Computed values

## Ba2 O18 Ru7 in #2, (001) facet
r2SCAN results
surface formation energy: 1.0 J m⁻²